[r²SCAN] orthorhombic Mn-Ni compound Mn3Ni5 in Cmmm: ρ × λ = 13.6 10⁻¹⁶ Ω m², best-axis ρλ product = 11.1 10⁻¹⁶ Ω m², highest ρλ among the transport axes = 17.7 10⁻¹⁶ Ω m², transport spin polarization (negative if minority spins dominate) = 28 %
[r²SCAN] YMg3Ga2 in P6/mmm: ρ × λ = 12.6 10⁻¹⁶ Ω m², best-axis ρλ product = 11.9 10⁻¹⁶ Ω m², highest ρλ among the transport axes = 14.1 10⁻¹⁶ Ω m², transport spin polarization (negative if minority spins dominate) = 0.00 %